With transition-state theory on rev-vdW-DF2//r2SCAN+rVV10 (no better than guessing on published processes), we obtain for the initial uptake of (ethylcyclopentadienyl)(pyrrolyl)ruthenium after the inhibitor acetylacetone (enol) (100 Pa; a layer with a one-molecule gap in each cell wherever it stays) on Ru(0001) (bare) versus SiOCH, represented by methylated amorphous SiO2 with 2.8 Si–CH3 and 1.4 OH per nm² (precursor at 10 Pa) (remark: this method missed its lab check on sticking probabilities; first steps on ideal surfaces, not a film's selectivity; one patch of a glass that a learned potential made; the limits are for a further step that takes 1 s or no time; the slab may have a lower form; this approach missed its lab check on selectivity; uptake on Ru(0001) is rough) a lower limit of the common logarithm of the Ru(0001)-to-SiOCH uptake-rate ratio at 150 °C of 10.2, a lower limit of the common logarithm of the Ru(0001)-to-SiOCH uptake-rate ratio at 250 °C of 5.0, a lower limit of the common logarithm of the Ru(0001)-to-SiOCH uptake-rate ratio at 350 °C of 1.7, a maximum log10 ratio of uptake rates, Ru(0001) over SiOCH, at 150 °C (upper bound) of 12.8, a maximum log10 ratio of uptake rates, Ru(0001) over SiOCH, at 250 °C (upper bound) of 10.5 and a maximum log10 ratio of uptake rates, Ru(0001) over SiOCH, at 350 °C (upper bound) of 8.9.